First-principles data

Compound & Case & Method & Remark & Stable charge state at the VBM of amorphous La$_{2}$O$_{3}$ [e] & Defect charge state with the Fermi level at the conduction band edge of amorphous La$_{2}$O$_{3}$ [e] \\
\hline
oxygen vacancy near the a-La$_{2}$O$_{3}$/a-SiO$_{2}$ interface & within a-La$_{2}$O$_{3}$, 2.9 Å beyond interface 2, first shell of 4 La & HISS & one site in one model; shallow levels aren't counted; includes a wider rearrangement of the stack; the carrier is trapped on other atoms nearby; a lower structure may be missing & 2 & 0.00 \\